DFT results

We ran HSE06 on the (101) surface of tetragonal La₂PdGa₁₀ intermetallic in I4/mmm (12.9 Å slab) and found that its WF is 4.09 eV.
We ran LDA on monoclinic FePTe (001) in P2₁/c (13.7 Å slab) and found that its WF is 4.93 eV.
We ran HSE06 on a (100) film of Ni2AgSn (about 9 Å thick ({0001} on the underlying hexagonal axes), with Sb for the outermost Sn) and found that its WF is 4.55 eV.
When a (100)-cut slab of Mo₂RuNi intermetallic (~8 Å slab cut parallel to {110} of the tetragonal parent structure, with Cu occupying the outermost Ni sites) is calculated with PBEsol, the WF is 4.47 eV.
When the (100) surface of tetragonal platinum germanide (Pt₈Ge) in I4/mmm (8.3 Å slab) is calculated with r2SCAN, the WF is 5.13 eV.
We ran WC on a neutral Sr vacancy defect (VSr) in a sheet of SrO₄Cl₂ (28-site supercell) and found that its WF is 4.48 eV.
When the (112̄0) surface of trigonal palladium nickel antimonide (Pd₂NiSb₆) in P3̄1m (13.2 Å slab) is calculated with r2SCAN, the WF is 4.69 eV.
When the (010) surface of monoclinic V₄Cr₃ intermetallic in Cm (5.8 Å slab) is calculated with HSE06, the WF is 3.85 eV.
We ran rev-vdW-DF2 on a 2D sheet of monoclinic Sb₃Se₄ in C2/m (2-layer) and found that its WF is 4.76 eV.
We ran r2SCAN on the (101̄0) surface of trigonal FeCo₈Ni₃ intermetallic in P3̄1m (3.7 Å slab) and found that its WF is 4.34 eV.
When a neutral Pd-on-Sn antisite in a sheet of Pd5SnTe2 (32-atom cell) is calculated with rev-vdW-DF2, the WF is 4.46 eV.
We ran HSE06 on a (101̄0)-cut slab of ScRuIn intermetallic (thickness ≈ 11 Å, indices referred to the ordered cell, Cd substituted for the outermost In) and found that its WF is 3.96 eV.